DFT results

lithium platinum hydride (Li2PtH4) (No. 123) by r2SCAN → contribution of hydrogen s orbitals to the density of states at the Fermi level 0.011 per eV per atom of any kind